With rVV10, we obtain for Tl3TeCl (C2/m) (remark: doubtful: the gap is so narrow that the bands may be inverted) a hole eff. mass (directional harmonic avg.) of 0.453 m_0.
Calculations on Sc2InAlN4 (P2/m) with r2SCAN (remark: doubtful) yield a hole eff. mass (directional harmonic avg.) of 0.488 m_0.
With r2SCAN, we obtain for MgPb3O4 (P-43m) a hole eff. mass (directional harmonic avg.) of 1.006 m_0.
Calculations on thiophosphoryl fluoride (Pmn2_1) with rVV10 yield a hole eff. mass (directional harmonic avg.) of 1.991 m_0, an arithmetic mean of the Voigt and Reuss shear moduli of 5.30 GPa, a modulus of elasticity (Hill average) of 13.25 GPa and a Poisson's ratio (Hill) of 0.251.